{"compound": "cubic Zn7Fe", "space_group": "Fm-3m", "method": "r2SCAN", "average net Bader charge per Fe atom [e]": 0.13, "average net Bader charge per Zn atom [e]": -0.02}